DFT results

hexagonal Ru (elemental ruthenium) (space group No. 194), Si-Cl complex (substitutional Si and off-center substitutional Cl on two Ru sites), separated by 3.21 Å, their lattice sites by 2.71 Å, no host atom adjacent to both, 4 Ru around Cl, 96-site supercell by r²SCAN → shortest Cl-Ru distance 2.35 Å, displacement of Cl off the lattice site 0.54 Å